## Rh<sub>2</sub>AgGe in P4/mmm, P4/mmm ordered phase, 33% dissimilar pairs
PBEsol+DMFT results
largest long-lived d-shell local moment in the paramagnetic state: 0.086 μ_B
maximum instantaneous local moment of a d shell: 1.176 μ_B
quasiparticle mass renormalisation: 1.156

## FeSbO<sub>4</sub> (iron antimonate) in I4<sub>1</sub>/a, at 6 GPa
PBEsol+DMFT results
largest long-lived d-shell local moment in the paramagnetic state: 4.699 μ_B
maximum instantaneous local moment of a d shell: 4.727 μ_B